## corundum (aluminium oxide), N_O–V_O, charge +2, spin 1/2, about C1 symmetry, nucleus: Al with 4 O at 1.75 to 1.96 Å and 1 N at 1.86 Å, 1.86 Å from the atom with the most spin
PBEsol on HSE06 geometries results
N↑ − N↓ in the atom's Voronoi cell: -0.004 electrons

## beta-trisilicon tetranitride, P_Si–P_Si, charge -1, spin 1/2, about C1 symmetry, nucleus: P with 4 N at 1.54 to 1.70 Å, part of the defect, 4.57 Å from the atom with the most spin
DD-PBE0 on HSE06 geometries results
remark: this charge is never the stable one
N↑ − N↓ in the atom's Voronoi cell: 0.000 electrons